Simulation summary

- Mg1 Mn1 O6 Te1 in P3̄1c: r²SCAN + SOC orbital moments (spins along [−0.03 0 1], Mn) -0.014 μB, orbital moments (spins along [1 0 0.01], Mn) -0.013 μB
- Fe1 Ga1 Mn1 in Pnma: r²SCAN + SOC orbital moments (spins along a, Mn) 0.013 μB, orbital moments (spins along a, Fe) 0.054 μB, orbital moments (spins along c, Mn) 0.009 μB, orbital moments (spins along c, Fe) 0.053 μB